HgMg3S2Se2(11-20) (P3m1), 6.2 Å film
functional: HSE06@PBE
ionization energy: 6.53 eV

Mg3Zn2CdO6(10-10) (P31m), 10.0 Å film
functional: HSEsol
ionization energy: 6.91 eV

HfO2(100) (P4_2/nmc), 9.0 Å film
functional: rVV10
ionization energy: 5.26 eV

CsInTe3(010) (P2_1/c), 13.3 Å film
functional: PBEsol
ionization energy: 4.25 eV

Si(110), 9.6 Å film, hydrogen-capped
functional: PBE
ionization energy: 4.73 eV

rucklidgeite (PbBi2Te4) (R-3m), sheet, 2 layers
functional: HSEsol
ionization energy: 5.45 eV

BiInSe3 (R3m), two-dimensional (2D) nanosheet, 2 layers
functional: revPBE+D3(BJ)
remark: doubtful
ionization energy: 5.25 eV

InS (R3m), two-dimensional (2D) nanosheet, 2 layers
functional: LDA
ionization energy: 6.16 eV

HgZn3S4(010) (Cm), 3.9 Å film
functional: PBEsol
ionization energy: 6.18 eV

Sc2O3(0001) (R-3c), 9.4 Å film
functional: revPBE
ionization energy: 7.88 eV

anatase-type ZrO2(110), 7.1 Å film
functional: PBE
ionization energy: 5.90 eV

BiSbSeTe2 (P2_1/m), two-dimensional (2D) nanosheet, 1 layer
functional: rev-vdW-DF2
ionization energy: 5.22 eV

β-Ga2O3 (C2/m), (100) surface, 6.0 Å film
functional: PBEsol
ionization energy: 7.10 eV

InAl3As4 (Cm), (010) surface, 10.2 Å film
functional: HSE06@PBE
ionization energy: 5.61 eV

BiSbTe3 (R3m), two-dimensional (2D) nanosheet, 2 layers
functional: optB86b-vdW
remark: doubtful
ionization energy: 4.99 eV

InAl2AsSb2(010) (Cm), 6.6 Å film
functional: PBE+D4
ionization energy: 4.90 eV